DFT results

C on O's site with added H near the interface of amorphous SiO2 on amorphous InGaZnO4 (model 2), 1.9 Å into the amorphous InGaZnO4 from interface 1
functional: HISS
remark: one site in one model; a metastable level in HSE06; includes a wider rearrangement of the stack; an unsure charge correction; its depth differs with its charge; the same calculation in HSE06 missed its lab check
ε(+4/+3) − E_VBM, a-InGaZnO₄: 2.39 eV